DFT results

[r2SCAN shifted to the HSE06 gap] Sr₂BiOsO₆ [No. 12]: static index of refraction (electronic only) = 2.43, optical permittivity ε_opt = 5.92, n at 589 nm = 2.78, long-wavelength birefringence = 0.081, birefringence Δn at 589 nm = 0.169, direct absorption edge (α = 1 μm⁻¹) = 2.28 eV
[r2SCAN+rVV10] GaSAt [P21/c]: V_zz at the Ga nucleus = 3.18 ×10²¹ V/m², η of the EFG at Ga = 0.65, unsigned quadrupole coupling constant (QCC) of Ga = 13.2 MHz, highest pure quadrupole resonance frequency of gallium = 7.04 MHz, V_zz at the S nucleus = -8.75 ×10²¹ V/m², η of the EFG at S = 0.31
[r²SCAN] ScRh₃B₄ [No. 176]: cell volume per atom = 11 A^3/atom
[r²SCAN] Hf₃RhIr₂Al₃ [No. 189]: imaginary part of the interband dielectric function at 0.5 eV = 81, imaginary part of the interband dielectric function at 0.75 eV = 36, imaginary part of the interband dielectric function at 1 eV = 18, imaginary part of the interband dielectric function at 1.25 eV = 14, imaginary part of the interband dielectric function at 1.5 eV = 13, imaginary part of the interband dielectric function at 2 eV = 20
[r²SCAN] IrPt₇ [No. 225]: ε′(633 nm) = -26, imaginary part of the relative permittivity at 633 nm = 23
[r²SCAN] CaPtF₆ [No. 12]: r2SCAN E_g w/o SOC = 3.16 eV
[r2SCAN+U shifted to the HSE06 gap] HoMn₂O₅ [No. 55] (remark: 4f levels left out): direct absorption edge (α = 1 μm⁻¹) = 3.40 eV, computed onset–gap separation (E_onset − E_gap) = 0.33 eV, direct absorption edge (α = 10 μm⁻¹) = 3.70 eV, absorption coefficient at 589 nm from direct transitions = 0.00 per μm, theoretical maximum power conversion efficiency of a 0.5 μm thick solar cell from direct absorption = 2.1 %
[r2SCAN+U] ZnNiF₄ [No. 2]: elastic stiffness C44 = 31.0 GPa, elastic stiffness C55 = 38.6 GPa, elastic stiffness C66 = 35.5 GPa, elastic stiffness C14 = -0.7 GPa, elastic stiffness C15 = 8.1 GPa, elastic stiffness C16 = -10.8 GPa
[r²SCAN] MgP4 [P41212]: energy above the convex hull = 0.0 meV/atom, E_coh per atom = 3.45 eV atom⁻¹, mass per unit volume = 2.50 g cm⁻³; vs experiment: MgP4 (CdP4 type, P21/c): density = 2.56 g/cm³ (powder, directly measured density)
[r²SCAN] AlTaO₄ [No. 12]: m_e* = 1.40 m₀
[r2SCAN+rVV10] Ca₅MgTe₆ [No. 12]: elastic stiffness C44 = 32.5 GPa, elastic stiffness C55 = 33.1 GPa, elastic stiffness C66 = 27.2 GPa, elastic stiffness C15 = -8.0 GPa, elastic stiffness C25 = 7.6 GPa, elastic stiffness C35 = -0.2 GPa
[r²SCAN] Sr₂GdTaO₆ [No. 12]: μ_0M_s = 0.57 T
[r²SCAN] TiTaZn4 [Pmmm]: cell volume per atom = 15 A^3/atom
[r²SCAN] Mo2Co21B6 [Fm-3m]: electron occupation of the 4d subshell per molybdenum atom = 5.3, E_F-referenced center of mass of the occupied Mo 4d partial DOS = -3.39 eV, electron occupation of the 3d subshell per cobalt atom = 7.8, E_F-referenced center of mass of the occupied Co 3d partial DOS = -2.65 eV, electron occupation of the 2p subshell per boron atom = 2.9, E_F-referenced center of mass of the occupied B 2p partial DOS = -4.78 eV
[r²SCAN] BaWN3 [P1]: average volume of barium atoms by Bader partitioning = 22.9 Å^3, average volume of tungsten atoms by Bader partitioning = 11.8 Å^3, average volume of nitrogen atoms by Bader partitioning = 14.4 Å^3
[r²SCAN] CaRh₂Al₁₀ [No. 63]: formation energy per atom = -0.6 eV atom⁻¹